First-principles data

compound & space group & case & method & remark & result & lab value \\
\hline
CaBi$_6$S$_4$ & R$\bar{3}$m & - & DFT (r2SCAN) & - & magnetic moment per atom 0.00 μ_B/atom & - \\
Ti$_4$TaN$_5$ & I4/m & spin-orbit: if heavy & Eliashberg theory (on r2SCAN's linear response, with PBEsol's spin-orbit correction) & - & ξ$_{clean}$ (r²SCAN, incl. spin-orbit coupling correction, if any) 30 nm; spread of the SC gap Δ(k) over the FS (r2SCAN, incl. any SOC correction) 34 %; λ$_{ep}$⟨(ħω)²⟩ in r²SCAN, including any correction for spin–orbit coupling 1183 meV² & - \\
B$_4$CN$_2$ & Imma & - & DFT (r2SCAN) & - & bulk resistivity at room temperature 5.6 μΩ cm & - \\
AgBe2AlTe4 & I-4 & - & r2SCAN+rVV10 & - & calculated electronic band gap 1.96 eV & - \\
ordered ScTe$_{0.5}$S$_{0.5}$ & R3m & - & Boltzmann transport at a constant relaxation time (r2SCAN's bands fitted to HSE06's, with spin-orbit coupling) & - & Fermi surface complexity factor at room temperature for a hole concentration of 10²⁰ cm⁻³ 1.0 & - \\
PbSe$_3$ & P$\bar{4}$2$_1$m & - & hybrid DFT (HSE06) & - & calculated electronic band gap 0.59 eV & - \\
ZrSnO4 & P2/c & wavelength: 193, thickness: 1200, diameter: 40, bias: 3, gap: HSE06, bands: semilocal & AMSET (on r2SCAN's bands) & - & photodiode electron mobility μ$_n$ 72.3 cm²/Vs; photodiode hole mobility μ$_h$ 3.3 cm²/Vs & - \\
Sr$_2$LaY$_2$Se$_4$I$_2$ & P$\bar{3}$m1 & - & r2SCAN+rVV10 & - & reflectance difference between polarizations at 555 nm 7 points & - \\
BaAgSb & P6$_3$/mmc & (10$\bar{1}$3)-oriented surface & DFT (r2SCAN) & perhaps lowered by a distortion & γ$_{surf}$ 0.67 J m⁻² & - \\
CuAu-type silver indium sulfide & - & - & r2SCAN with spin-orbit coupling & - & r2SCAN+SOC band gap 0.64 eV & AgInS2 (chalcopyrite, I-42d): band gap = 1.87 eV (300 K) \\
MnNi$_4$Al$_3$ & Im$\bar{3}$m & (111)-oriented surface & DFT (r2SCAN) & - & γ$_{surf}$ 2.14 J m⁻² & - \\
InGa$_2$N$_3$ & Cmc2$_1$ & temperature: 300 & Boltzmann equation in r2SCAN+rVV10 & - & direction-averaged lattice thermal conductivity κ$_L$ at room temperature from dispersion-corrected r2SCAN 68.3 W m⁻¹ K⁻¹; smallest principal value of the lattice thermal conductivity tensor at room temperature from the Boltzmann transport equation with r²SCAN 64.51 W m⁻¹ K⁻¹; κ$_L$,max/κ$_L$,min at room temperature (r2SCAN, BTE) 1.10; ⟨Γ/ω⟩ (phonon BTE, r2SCAN, 300 K) 0.25 %; proportion of κ$_L$ due to wave-like phonon tunnelling at room temperature (Boltzmann equation, r2SCAN) 0.19 % & - \\
ZnMnSe$_2$ & P$\bar{4}$m2 & - & hybrid DFT (HSE06) & - & largest local moment 4.38 μ_B; magnetisation μ$_{0M}$ 0.00 T; energy of the lowest non-ferromagnetic order relative to the ferromagnetic state -54 meV per magnetic atom & - \\
K$_3$SrO & Cmcm & - & DFT (r2SCAN) & - & density 1.38 g/cm^3; cohesive energy E$_c$ 2.54 eV/atom & - \\
Li$_2$BaW$_2$O$_8$ & C2/c & wavelength: 589 & HSE06 with independent particles, at long wavelengths & - & static refractive index (HSE06, independent-particle approximation) 1.74; long-wavelength birefringence in the independent-particle approximation with HSE06 bands 0.044 & - \\
MgAs$_2$I$_2$ & R$\bar{3}$m & - & rev-vdW-DF2 & - & average volume per atom 30.3 Å³/atom & - \\
zircon-type yttrium arsenate & I4$_1$/amd & temperature: 300 & Boltzmann equation in PET-MAD, on a structure that the potential relaxed and DFT didn't & - & average phonon thermal conductivity at room temperature from Boltzmann transport with an ML potential 13.82 W m⁻¹ K⁻¹; maximum directional lattice thermal conductivity κ$_{lat}$ at room temperature (BTE with MLIP force constants) 20.03 W m⁻¹ K⁻¹; smallest eigenvalue of κ$_{lat}$ (ML potential, phonon BTE, T = 300 K) 10.71 W m⁻¹ K⁻¹; κ$_L$ anisotropy (max/min) at room temperature from the phonon BTE with an ML potential 1.87; average isotopically pure lattice thermal conductivity at room temperature (BTE, machine-learning potential) 13.84 W m⁻¹ K⁻¹; mean frequency-normalised phonon linewidth at room temperature from MLIP-based Boltzmann transport 1.16 % & - \\
ScHf$_2$TiN$_4$ & Cmmm & spin-orbit: if heavy & the bands' velocities (r2SCAN, with PBEsol's spin-orbit correction) & - & plasma frequency (r2SCAN, with any SOC correction) 6.26 eV & - \\
LiCd5As3Se & Ibca & - & r2SCAN+rVV10 & - & bulk modulus B$_0$ 46 GPa & - \\
ScSbTe$_3$ & C2/c & - & r2SCAN+rVV10 & - & density 5.53 g/cm^3; energy above the convex hull of competing phases 22 meV atom⁻¹; cohesive energy E$_c$ 3.67 eV/atom & - \\
Bi$_3$Ni$_2$TaO$_9$ & P2$_1$/c & - & r2SCAN+U & - & average volume per atom 12.4 Å³/atom & - \\
chromium tantalate & P$\bar{4}$2$_1$m & - & PBEsol+U, of the electrons alone, at long wavelengths & - & optical birefringence 0.128; refractive index (RI) 2.467 & - \\
Rb$_2$CdGeTe$_4$ & I$\bar{4}$2m & - & hybrid DFT (HSE06) & - & calculated E$_g$^dir 1.56 eV; calculated band gap including spin-orbit coupling 1.04 eV & - \\
Re$_8$OsIr & Amm2 & (100)-oriented surface & DFT (r2SCAN) & - & γ$_{surf}$ 2.86 J m⁻² & - \\
digallium pentatelluride & Cmc2$_1$ & - & r2SCAN's bands fitted to HSE06's (with spin-orbit coupling) & - & electronic band gap used (HSE06 hybrid functional, spin-orbit effects included) 1.12 eV & - \\
rhombohedral BiAlO$_3$ & - & - & hybrid DFT (HSE06) & - & calculated electronic band gap 4.11 eV & - \\
KNa$_2$AlF$_6$ & R3 & (10$\bar{1}$1)-oriented surface & DFT (r2SCAN) & perhaps lowered by a distortion & γ$_{surf}$ 0.95 J m⁻² & - \\
TlTe & Fm-3m & (100) surface & DFT (r2SCAN) & - & work function φ 5.10 eV & - \\
(C$_2$H$_6$)(CH$_4$)(HCl)$_2$(PBrF$_2$) & P1 & (1$\bar{1}$0)-oriented surface & r2SCAN+rVV10 & - & γ$_{surf}$ 0.09 J m⁻² & - \\
ZrTaN3 & R-3 & - & HSE06+D3 & - & calculated electronic band gap 2.65 eV & - \\
Ni2Pt & Immm & (031) surface & DFT (r2SCAN) & - & γ$_{surf}$ 1.87 J m⁻² & - \\
CuBeSi$_3$As$_5$ & P1 & ($\bar{1}$11)-oriented surface & DFT (r2SCAN) & may be polar & γ$_{surf}$ 0.95 J m⁻² & - \\